At the r²SCAN level, FeNi9Ga2 in P4/mmm, #123 shows a magnetic moment per atom of 0.6 μ_B/atom.
At the r²SCAN level, HfW31 in Fm-3m shows a magnetic moment per atom of 0.0 μ_B/atom.
According to HSEsol, Y7MnIn8Te16 in R-3m, #166 has a magnetic moment per atom of 0.1 μ_B/atom.
At the r2SCAN+rVV10 level, LaSnBi in Cmcm, #63 shows a magnetic moment per atom of 0.0 μ_B/atom.
At the r²SCAN level, Ba5PbTa36O96 in C2, #5 shows a magnetic moment per atom of 0.0 μ_B/atom.
At the r2SCAN+rVV10 level, raspite (PbWO4) shows a magnetic moment per atom of 0.0 μ_B/atom.
According to r²SCAN, SrPdSi in P63/mmc has a magnetic moment per atom of 0.0 μ_B/atom.
According to optB86b-vdW, Pt17WO36 in P-3m1, #164 (remark: the magnetic order is undecided) has a magnetic moment per atom of 0.0 μ_B/atom.
At the r²SCAN level, NbPd6Au5 in Cmmm shows a magnetic moment per atom of 0.0 μ_B/atom.
At the r²SCAN level, Tb2MgPt2 in P4/mbm, #127 (remark: 4f moments left out) shows a magnetic moment per atom of 0.0 μ_B/atom.
According to r²SCAN, NiRh2Te2 in Ibam, #72 has a magnetic moment per atom of 0.0 μ_B/atom.
According to r²SCAN, Cu15AgAl4 in P4/mmm, #123 has a magnetic moment per atom of 0.0 μ_B/atom.
At the r2SCANh level, ordered AgMg0.125Zn1.875AlO4 in I-4, #82 shows a magnetic moment per atom of 0.0 μ_B/atom.
At the PBEsol level, CeCoGa in C2/m, #12 shows a magnetic moment per atom of 0.0 μ_B/atom.
At the r²SCAN level, InCrO3 in R-3, #148 shows a magnetic moment per atom of 0.0 μ_B/atom.
According to r²SCAN, Mo3CoB3 in Cmcm, #63 has a magnetic moment per atom of 0.0 μ_B/atom.